Computed values

r2SCAN run on monoclinic Ge₂Te₃ (C2/m) finished: net spin moment = 0.00 μB per atom
r2SCAN run on V2RhC (P63/mmc) finished: net spin moment = 0.00 μB per atom